DFT results

Bi₂AgMnNa₃ (space group C2)
functional: r2SCAN+rVV10
formation energy: -0.22 eV/atom

VGaO₄ (space group Cmcm)
functional: r2SCAN
calculated band gap: 3.56 eV

VRuO₄ (space group Cm)
functional: r2SCAN
remark: the magnetic order is undecided
net magnetic moment: 0.00 μB/atom

FeMnAc₂O₆ (space group C2/m)
functional: r2SCAN+U
net magnetic moment: 0.00 μB/atom

Ni₄CaO₈ (space group R3̄m)
functional: r2SCAN+U
capacity on filling it with Li: 129 mAh/g
mean voltage of filling it with Li: 3.38 V

MnBe₂O₃ (space group Cc)
functional: r2SCAN
density: 3.95 g/cm³
energy above competing phases: 105 meV/atom
cohesive energy: 5.74 eV/atom

IrCoMnZr (space group F4̄3m)
functional: r2SCAN
density: 10.73 g/cm³
cohesive energy: 5.74 eV/atom
states at Fermi level: 0.31 per eV per atom

CuTl₂BrF₃ (space group Aea2)
functional: a test of r2SCAN's magnetic order (no splitting calculated)
mean altermagnetic splitting in HSE06: 0.000 eV

Mo₃Na₂RbAs₃ (space group P2₁/m), spin-paired calculation
functional: r2SCAN
shear modulus: 16 GPa
Young's modulus: 43 GPa

Al₃Ca₂O₆ (space group I4̄3m)
functional: r2SCAN
density: 2.35 g/cm³
energy above competing phases: 55 meV/atom
cohesive energy: 6.07 eV/atom

NbNiO₄ (space group C2/m)
functional: r2SCAN+U
density: 4.90 g/cm³
states at Fermi level: 0.216 per eV per atom

Cs₂As₃ (space group Fmmm)
functional: HSEsol
net magnetic moment: 0.00 μB/atom

AlLuO₃ (space group R3̄c)
functional: r2SCAN
density: 8.41 g/cm³
energy above competing phases: 63 meV/atom
cohesive energy: 6.84 eV/atom
measured: AlLuO3 (perovskite, Pnma): density = 8.34 g/cm³ (single crystal)

Hf₃P (space group I4̄)
functional: r2SCAN
formation energy: -0.85 eV/atom

SbB₃O₆ (space group C2)
functional: r2SCAN+D4
volume: 10.7 Å³/atom

ordered K₀.₅Li₀.₅ZnP (space group P3̄m1)
functional: PBE
net magnetic moment: 0.00 μB/atom